Simulation summary

formula	space group	case	method	specific surface energy [J m-2]
Cu3O2	R-3m	(11-20) surface, ending in half a plane of Cu over CuO2	r²SCAN	0.33
Ba$_3$Sr$_4$O$_7$(001)	Immm	terminated by a half-occupied layer of BaO over SrO	r²SCAN	0.68
Zn$_3$BeSe$_4$(100)	P$\bar{4}$3m	terminated by a half-occupied layer of Zn over 2 Se	r²SCAN	0.66
Fe$_5$B$_2$(111)	Cmmm	terminated by B over Fe	r²SCAN	2.54
Nb$_2$PdSe$_2$S$_4$(40$\bar{1}$)	C2/m	terminated by Se over S, Nb, S and Pd	r2SCAN+rVV10	0.33
delafossite CuScO$_2$(01$\bar{1}$5)	R$\bar{3}$m	terminated by a half-occupied layer of Cu over ScO$_2$	r²SCAN	1.25
ErAu(100)	Pm$\bar{3}$m	terminated by a half-occupied layer of Au over Er	r²SCAN	1.30
LaCuS$_2$(011)	P2$_1$/c	terminated by Cu over S	r²SCAN	0.56